formula; system; method; remark; log10 of the net rate per site in s⁻¹, ignoring competing reactions (250 °C); log10 of the net rate per site in s⁻¹, ignoring competing reactions (400 °C); log10 of the net rate per site in s⁻¹, ignoring competing reactions (550 °C)
amorphous SiO₂ with 4.1×10¹⁴ OH/cm²; "reaction O-H* + MoO2Cl2 → O-MoO2Cl* + HCl at a full inhibitor layer of benzotriazole (bound by benzotriazole + OH* → C6H4N3* + H2O; 2.1 per nm²), less one molecule per cell,, 1.45 nm² cell, gas at 10 Pa"; transition-state theory on optB88-vdW//r²SCAN+rVV10; "not checked against measurements; one patch of a glass that a learned potential made; the reference layer relaxed to a lower form; the slab has a lower form; with estimated vibrations"; -1.8; -1.5; -1.3